Simulation summary

CdZn3Te4 in P3m1; SevenNet-l3i5 (machine-learned potential); volume 31 Å³/atom
C₂Hf₃N₄Nb₃ in C2/m, no. 12, C2/m order with 33% unlike pairs; DFT (r2SCAN); formation energy -1.4 eV/atom
As₂K₂MnNa in Ibam, no. 72; DFT-PBE; lattice constant a 6.953 Å; lattice constant b 14.83 Å; lattice constant c 6.587 Å
InSbSe₂Te in R3m, no. 160; PET-OMat-S+D3(BJ) (machine-learned potential); bulk modulus 38 GPa
AlCoMoTi in Pmmm, no. 47; PET-OMat-S (machine-learned potential); formation energy -0.3 eV/atom
Cu3In5Sn3Sb in Amm2; DFT-PBEsol; density 7.384 g/cm³; mean distance to the nearest neighbour 2.729 Å; lattice constant a 4.480 Å; lattice constant b 9.291 Å; lattice constant c 13.43 Å; mean distance from the Cu site to its 8 nearest neighbours 2.762 Å
hexagonal GeO₂, +1% biaxial strain in the (0001) plane; DFT-PBEsol; strain normal to the (0001) plane -0.461 %
PbSe, sheet; hybrid DFT (HSE06); computed smallest direct gap 1.697 eV